First-principles data

## AgBP2S6, two-dimensional crystal
PBE results
orientationally averaged effective hole mass (harmonic average): 0.839 m₀

## ordered ZnS0.5Se0.5 [P3m1], +1.5% isotropic strain within the (0001) plane
PBEsol+D3 results
orientationally averaged effective hole mass (harmonic average): 0.336 m₀

## Cd2GaIn3O8 [R-3m]
PBEsol results
remark: doubtful
orientationally averaged effective hole mass (harmonic average): 1.499 m₀

## RbKCa2F6 [Fm-3m]
vdW-DF2 results
remark: doubtful
orientationally averaged effective hole mass (harmonic average): 3.810 m₀

## In2Ga2SSe3 [P3m1]
PBE+D3(BJ) results
orientationally averaged effective hole mass (harmonic average): 0.193 m₀
G_VRH: 16.55 GPa
modulus of elasticity (Hill average): 41.73 GPa
stiffness matrix element C11: 77.62 GPa
stiffness matrix element C12: 22.77 GPa

## Ta2NbPO10 [Pmm2]
r2SCAN results
orientationally averaged effective hole mass (harmonic average): 2.671 m₀

## WMoS2Se2 [P-6m2], ε_[1-100] = -0.75%, uniaxial
PBE+D3(BJ) results
orientationally averaged effective hole mass (harmonic average): 0.773 m₀
ΔE vs. the undeformed cell: 0.686 meV atom⁻¹
stress along the uniaxial loading direction (positive for tension): -1.586 GPa

## Hf3S5Se, two-dimensional crystal
rev-vdW-DF2 results
orientationally averaged effective hole mass (harmonic average): 0.253 m₀

## ordered Si0.5Ge2.5N4 [Pm], +3% isotropic strain within the (001) plane
PBEsol+D3(BJ) results
orientationally averaged effective hole mass (harmonic average): 1.258 m₀

## ZnPb2O3, sheet, on the lattice of ZnSn2O3
PBE results
remark: doubtful
orientationally averaged effective hole mass (harmonic average): 0.803 m₀

## Cd2MnS2Se [P3m1]
PBE results
remark: not the ground state
orientationally averaged effective hole mass (harmonic average): 0.235 m₀
largest atomic spin magnetic moment: 4.339 μ_B

## CaCd2As2 [P-3m1], -1.5% isotropic strain within the (0001) plane
PBE results
remark: doubtful: the gap is so narrow that the bands may be inverted
orientationally averaged effective hole mass (harmonic average): 0.063 m₀

## ordered Ga1.5Al0.5O3 [R3], +1.6% (0001) biaxial strain, out-of-plane dimension fixed
r2SCAN+D4 results
orientationally averaged effective hole mass (harmonic average): 1.641 m₀
ΔE vs. the undeformed cell: 9.151 meV atom⁻¹
average in-plane stress (tensile positive): 9.422 GPa

## K3Cl2Br [P-3m1], -2% isotropic strain within the (0001) plane
PBE results
orientationally averaged effective hole mass (harmonic average): 1.468 m₀

## HfSSe, two-dimensional crystal
MS2 results
orientationally averaged effective hole mass (harmonic average): 0.216 m₀

## Sc2InAl2N5 [R3m]
PBEsol results
orientationally averaged effective hole mass (harmonic average): 0.622 m₀